When TlAlHf2O7 (Cmcm) is calculated with r2SCAN+rVV10, the magnetic moment is 0.00 μB/atom.